Calculated properties

Formula & Symmetry & System & Theory & Remark & Result \\
\hline
WTi$_3$O$_8$ (tungsten titanium oxide) & P2/m & +1.5% [010]/[001] shear strain & DFT-PBEsol & - & energy relative to the unstrained cell 0.823 meV/atom; shear stress 1.651 GPa \\
Cd$_2$Hg$_2$STe$_3$ & Pm & +1.2% biaxial strain parallel to (100) & Stillinger-Weber (force field) & - & energy relative to the unstrained cell 1.629 meV/atom; mean in-plane stress, positive in tension 0.670 GPa \\
TiPBr & P$\bar{6}$m2 & +1.5% equibiaxial strain in (0001), other strain components zero & vdW-DF2 & - & energy relative to the unstrained cell 4.632 meV/atom; mean in-plane stress, positive in tension 1.853 GPa \\
GeSn2N4 & P21/m & +1% uniaxial strain along [001] & DFT-PBEsol & - & energy relative to the unstrained cell 0.512 meV/atom; uniaxial stress, positive in tension 1.165 GPa \\
Rb2CrF6 & Fm-3m & +2% biaxial strain in the (001) plane & MACE-MPA-0 (machine-learned potential) & - & energy relative to the unstrained cell 0.323 meV/atom; mean in-plane stress, positive in tension 0.187 GPa \\
SiSn & Imm2 & +2% uniaxial strain along [100], other dimensions held & GFN1-xTB (tight binding) & - & energy relative to the unstrained cell 3.418 meV/atom; uniaxial stress, positive in tension 1.971 GPa \\
InGa$_3$As$_3$Sb & Cm & +4.5% uniaxial strain parallel to [001] & PBE+D3 & - & energy relative to the unstrained cell 13.22 meV/atom; uniaxial stress, positive in tension 3.622 GPa \\
MnS (manganese sulfide) & R$\bar{3}$m & +3.6% biaxial strain parallel to (0001) & DFT-PBEsol & doubtful & energy relative to the unstrained cell 16.63 meV/atom \\
Sc$_2$InN$_3$ (scandium indium nitride) & P$\bar{3}$m1 & +2% biaxial strain parallel to (0001) & r2SCAN+D3(BJ) & - & energy relative to the unstrained cell 13.55 meV/atom; mean in-plane stress, positive in tension 9.013 GPa \\
MnFe2Pt4Ni5 & Pmm2 & +2% biaxial strain in the (100) plane & SevenNet-l3i5 (machine-learned potential) & - & energy relative to the unstrained cell 5.084 meV/atom; mean in-plane stress, positive in tension 3.099 GPa \\
Janus SnSSe & P3m1 & -1% biaxial strain parallel to (0001) & PBEsol+D3(BJ) & - & energy relative to the unstrained cell 2.047 meV/atom; mean in-plane stress, positive in tension -1.405 GPa \\
MoVS$_4$ (molybdenum vanadium sulfide) & - & two-dimensional (2D) nanosheet, uniaxial strain of +1.6% in the sheet plane, transverse to the shortest primitive vector & SevenNet-l3i5 (machine-learned potential) & - & energy relative to the unstrained cell 2.059 meV/atom; uniaxial stress, positive in tension 1.420 N/m \\
InGa$_2$P$_3$ (indium gallium phosphide) & I$\bar{4}$m2 & +4.5% [100]/[001] shear strain & GFN1-xTB (tight binding) & - & energy relative to the unstrained cell 6.697 meV/atom; shear stress 2.039 GPa \\
ilmenite NaBiO3 & R-3 & +5.4% shear strain between [11-20] and [1-100] & PET-OMat-S (machine-learned potential) & - & energy relative to the unstrained cell 5.005 meV/atom; shear stress 1.965 GPa \\
ordered Ge$_{0.7}$Si$_{0.3}$ & R3m & +1% biaxial strain parallel to (11$\bar{2}$0) & Tersoff (force field) & - & energy relative to the unstrained cell 2.470 meV/atom; mean in-plane stress, positive in tension 1.783 GPa \\
Gd-Zn-Tl compound GdZnTl & P6$_3$/mmc & +0.8% biaxial strain parallel to (0001) & SevenNet-0 (machine-learned potential) & - & energy relative to the unstrained cell 0.593 meV/atom; mean in-plane stress, positive in tension 0.493 GPa \\
Ga$_5$AlP$_4$As$_2$ & P3m1 & uniaxial [11$\bar{2}$0] strain of +1.6%, laterally clamped & PET-OMat-S (machine-learned potential) & - & energy relative to the unstrained cell 2.143 meV/atom; uniaxial stress, positive in tension 1.879 GPa \\
β-Si3N4 & P63/m & -2.4% biaxial strain in the (10-10) plane, other dimensions held & MACE-MPA-0 (machine-learned potential) & - & energy relative to the unstrained cell 23.44 meV/atom; mean in-plane stress, positive in tension -15.61 GPa \\
PtNiSi$_2$ (platinum nickel silicide) & Pmc2$_1$ & -0.75% biaxial strain parallel to (001) & RPBE & doubtful: it includes the strain energy of another functional's geometry & energy relative to the unstrained cell 3.388 meV/atom \\
epsilon-TaN & P$\bar{6}$2m & -1.5% biaxial strain parallel to (10$\bar{1}$0) & PET-OMat-S (machine-learned potential) & - & energy relative to the unstrained cell 10.03 meV/atom; mean in-plane stress, positive in tension -9.373 GPa \\
Zn$_6$S$_2$Se$_3$Te & Cm & -1.2% uniaxial strain parallel to [010] & PET-OMat-S (machine-learned potential) & - & energy relative to the unstrained cell 0.792 meV/atom; uniaxial stress, positive in tension -0.918 GPa \\
SnSi$_4$C & P3m1 & +1.6% biaxial strain parallel to (0001) & MACE-MPA-0 (machine-learned potential) & doubtful: it relaxed to a cell whose proportions differ from the given one's by over 8% & energy relative to the unstrained cell 1.367 meV/atom; mean in-plane stress, positive in tension 0.804 GPa \\
ordered Si$_{0.5}$Ge$_{0.375}$Sn$_{0.125}$ & Pm & +0.75% biaxial strain parallel to (100) & DFT-PBE & - & energy relative to the unstrained cell 1.296 meV/atom; mean in-plane stress, positive in tension 1.253 GPa \\
Sr6PbSnO2 & P4/mmm & -1% uniaxial strain along [100] & DFT (LDA) & - & energy relative to the unstrained cell 0.853 meV/atom; uniaxial stress, positive in tension -1.007 GPa \\
ordered HgSe$_{0.25}$Te$_{0.75}$ & P$\bar{4}$3m & -3.6% uniaxial strain parallel to [111] & PBE+D3 & - & energy relative to the unstrained cell 4.392 meV/atom; uniaxial stress, positive in tension -1.184 GPa \\
ordered Cd$_{0.5}$Hg$_{0.5}$Te & R3m & -1% uniaxial strain parallel to [1$\bar{1}$00] & DFT (LDA) & - & energy relative to the unstrained cell 0.416 meV/atom; uniaxial stress, positive in tension -0.402 GPa \\
Hg4SeTe2S & Aem2 & -0.75% biaxial strain in the (001) plane & DFT-PBEsol & - & energy relative to the unstrained cell 0.416 meV/atom; mean in-plane stress, positive in tension -0.286 GPa \\
CdPbSSe & R3m & +1.5% biaxial strain parallel to (11$\bar{2}$0) & PET-OMAD-S (machine-learned potential) & - & energy relative to the unstrained cell 2.876 meV/atom; mean in-plane stress, positive in tension 1.250 GPa \\
L12 Fe$_3$Ga & - & +0.75% biaxial strain parallel to (001) & MACE-MPA-0 (machine-learned potential) & - & energy relative to the unstrained cell 0.290 meV/atom; mean in-plane stress, positive in tension 0.485 GPa \\
Cd-Pr compound Cd$_3$Pr & R$\bar{3}$m & -1% biaxial strain parallel to (0001) & PET-OMat-S (machine-learned potential) & - & energy relative to the unstrained cell 1.329 meV/atom; mean in-plane stress, positive in tension -0.848 GPa \\
skutterudite IrSb$_3$ & - & uniaxial [111] strain of +1.6%, laterally clamped & DFT-r2SCAN & - & energy relative to the unstrained cell 3.855 meV/atom; uniaxial stress, positive in tension 2.987 GPa \\
γ-CuCl & - & -2% uniaxial strain parallel to [001] & PBE+D4 & - & energy relative to the unstrained cell 0.301 meV/atom; uniaxial stress, positive in tension -0.235 GPa \\